Crystal; Space group; Case; Method; Remark; Result
amorphous Si40O70 (SiOₓ, x = 1.75); -; reaction Si-O + H2O → Si-OH + H-O of one molecule with one Si-O bond, scission of a representative 1.63 Å bond, with 4 O around the attacked silicon and 2 Si subtending 139° at the leaving oxygen; PBE0-D3(BJ) on r²SCAN+rVV10 geometries; "not checked against measurements; the glass is a bond-switching model"; pre-reaction complex (PRC) formation energy from the free gas molecule and the empty glass host -0.52 eV
tetragonal LaRh2Ge2; #139; crystal structure from r2SCAN; r²SCAN + Boltzmann transport with a constant mean free path; "this method missed its lab check; a component's sign depends on the scattering that is assumed; the bands' parts of the mean Hall coefficient nearly cancel, so unequal scattering could change even its sign; so anisotropic that a polycrystal's value can lie far from the mean"; "low-field ordinary Hall constant at 295 K for a field applied along the a direction (positive if hole-like) 3.25 ×10⁻¹⁰ m³/C; low-field ordinary Hall coefficient RH at 295 K for B ∥ c -5.13 ×10⁻¹⁰ m³/C; orientationally averaged weak-field ordinary Hall coefficient at 295 K 0.455 ×10⁻¹⁰ m³/C"
an isolated pair of neutral Al and Se atoms; -; lowest electronic state found, classical scattering by the repulsive part of the potential, by centre-of-mass energy; scalar-relativistic PBE0; not checked against measurements; "momentum-transfer cross section at 100 eV 3.32 Å²; momentum-transfer cross section at 300 eV 1.89 Å²"
melt-quenched amorphous InGaZnO4 (quench rate 270 K/ps); -; "Zn atom (bonded to 4 O and 1 H; to 5 O without the defect; 1.93 Å from the defect) at an O vacancy holding one H (charge +1; as H on metal; the missing O was bonded to 2 In and 2 Zn; nearest metals Zn at 1.7 Å, Zn at 2.0 Å, In at 2.1 Å, In at 3.0 Å and In at 3.5 Å)"; r²SCAN; "not checked against measurements; a learned potential made the glass; without the cell's charged background, about 0.2 eV higher per unit of positive charge; with the core hole its sign may differ"; "initial-state Zn 1s core-level shift (CLS) from the mean Zn binding energy in the defect-free film 0.72 eV; initial-state ΔBE(Zn 1s) vs. the same atom without the defect 0.66 eV"
non-crystalline In–Ga–Zn oxide with [In]:[Ga]:[Zn] = 1:3:2; -; "Zn atom (bonded to 4 O; 3.34 Å from the defect) at an O vacancy holding two H (charge 0; as two H on metals; the missing O was bonded to 2 Ga and 1 Zn; nearest metals Ga at 1.7 Å, Zn at 2.0 Å, Ga at 2.0 Å, Ga at 3.1 Å and In at 3.4 Å)"; r²SCAN; "such values missed their lab check; a learned potential made the glass; the sign means little, as η is near 1"; "⁶⁷Zn quadrupole coupling constant (C_Q) -24.0 MHz; EFG asymmetry parameter η 0.99"
the reaction Al(N(CH3)2)Cl2* → Al(N(CH3)2)Cl* + Cl* on Al-terminated RuAl(100); -; -; harmonic transition-state theory on rev-vdW-DF2; this method missed its lab check on barriers; "lg(k_fwd/s⁻¹) at 200 °C 7.4; lg(k_fwd/s⁻¹) at 300 °C 8.5; lg(k_fwd/s⁻¹) at 400 °C 9.2; log10 of the reverse rate constant in s⁻¹ at 300 °C, per site at unit coverages 12.0; log10 of the probability of reaction per surface impingement from the gas at 300 °C 0.0"
the gas-phase dissociative electron attachment e⁻ + SCl3 → SCl2 + Cl⁻; -; -; PBE0-D3(BJ)//ωB97X-D3(BJ); not checked against measurements; thermodynamic energy threshold E_thr at 0 K -2.56 eV
W; Im-3m; Ge on W's site next to a vacancy of W, in the lowest form on its migration path; r²SCAN; the same calculation in PBEsol missed its lab check; "P_min, lowest principal value of the elastic dipole tensor Pij (P > 0 for expansion) -16.0 eV; median of the three elastic dipole tensor eigenvalues (positive when the crystal tends to expand) -12.4 eV; largest principal value of the elastic dipole tensor (positive for lattice expansion) -12.4 eV"
gaseous LuS; -; name: lutetium monosulfide; ωB97M-V without VV10//ωB97X-D3(BJ); -; magnitude of the dipole moment 6.64 D
amorphous In-Ga-Zn oxide (In:Ga:Zn = 3:2:1); -; "In atom (neighbours O at 2.10, 2.11, 2.14, 2.19, 2.20 and 2.33 Å; nearest metal Ga at 3.01 Å; 4.39 Å from the defect) at interstitial H (charge 0; as H on metal; nearest metals Zn at 1.7 Å, Zn at 2.3 Å, Ga at 2.9 Å, Ga at 3.2 Å and Ga at 3.3 Å)"; r²SCAN; "a learned potential made the glass; the structure isn't a minimum in HSE06; this form is never the stable one in HSE06"; "s contribution to the local spin moment in the PAW sphere 0.001 electrons; on-site p spin magnetisation within the PAW radius 0.002 electrons; d contribution to the atomic spin moment inside the PAW sphere 0.002 electrons"
MgO; Fm-3m; F on O's site next to a vacancy of Mg, in its lowest form at each charge; HSE06; not checked against measurements; "E(+/0) - E_VBM 0.30 eV; ∂(ε(+1/0) − E_VBM)/∂P -4 meV/GPa; pressure derivative of the (+1/0) level depth below the conduction-band minimum 69 meV/GPa"
H-terminated Ge(001)-(2×1) under +1.5% in-plane strain; -; "reaction H* + H* → H2(g) (recombinative desorption; both atoms leave one Ge atom) with both atoms from the first of two neighbouring top atoms that aren't dimerised (GeH-H and GeH-H), 2.64 nm² surface cell"; ωB97M-V//r²SCAN+rVV10; not checked against measurements; "reaction energy to the separated products 1.13 eV; reaction energy ΔE before by-product desorption, products adsorbed 1.14 eV"
an isolated pair of neutral S and Zr atoms; -; lowest electronic state found, head-on collision, by centre-of-mass energy; scalar-relativistic Hartree-Fock; not checked against measurements; "minimum internuclear distance at a collision energy of 1000 eV 0.533 Å; minimum internuclear distance at a collision energy of 3000 eV 0.3609 Å"
monoclinic As2Se3; #12; interstitial chromium atom (Cr_i); r²SCAN+rVV10; a lower state may be missing; "unpaired-electron count n_unp at a net charge of +3 3; unpaired-electron count n_unp at a net charge of +2 4; unpaired-electron count n_unp at a net charge of -1 3; μ_Cr in the PAW sphere at defect charge state q = +3 2.90 μB; μ_Cr in the PAW sphere at defect charge state q = +2 3.32 μB; μ_Cr in the PAW sphere at defect charge state q = -1 2.85 μB"
NH3-induced Si-Cl cleavage in Si(SiH3)3-Cl (halogen-etched Si cluster model, aqueous); -; 3 extra explicit H2O, [etchant] = 1 M, associative pathway; r²SCAN-D4/SMD//B3LYP-D4; "this method missed its lab check; no saddle was found, so a constrained structure stands in for it"; Gibbs free energy of TS2 (Si–Cl bond cleavage) relative to the separated reactants at 25 °C 51.0 kJ mol⁻¹
amorphous Si3N4 with 4.3 NH2 and 4.3 NH per nm²; -; "surface Si atom (bonded to 4 N; 3.6 Å below the adsorbate-free surface's top heavy atom) beside intact adsorbed Zr(NMe2)4, coverage 0.86 per nm²"; PBEsol ΔSCF on r²SCAN+rVV10 geometries; "its lab check passed, but had no case like this; one small patch, and a learned potential made the glass; the surface is metastable, as it has a lower form; partly dissociated, with a bond stretched by over 18%; a bond of the surface opens"; "Si 2p3/2 core-electron binding energy (CEBE) from the adsorbate-free substrate's vacuum level on a scale anchored to one measured line 105.18 eV; Si 2p3/2 BE shift from the substrate signal 0.07 eV"